| compound | symmetry | system | method | result |
|---|---|---|---|---|
| PtPdZn2 | Pmmm | (110) surface, 6.6 Å film | DFT-PBEsol | ⟨dNN⟩ 2.580 Å; vertical distance between the film's topmost and bottommost nuclei 4.549 Å; separation of the closest pair of atoms 2.527 Å |
| Heusler TiAlCo2 | Fm-3m | - | EAM (force field) | formation energy referenced to the Pm-3m phases of TiCo and AlCo 24.06 meV/atom |
| Pb2SnBr2I4 | P3m1 | neutral I vacancy (site 2 of 4), 36 atoms/cell | HSEsol | calculated largest eigenvalue gap in the neighborhood of the Fermi level 1.546 eV; calculated energy gap between occupied and unoccupied states 0.637 eV; total spin moment per cell 1 Bohr magnetons; largest single-site spin moment (m_max) 0.151 Bohr magnetons |
| In3PAsSb | P3m1 | - | DFT-PBEsol | E_form -0.1 eV per atom |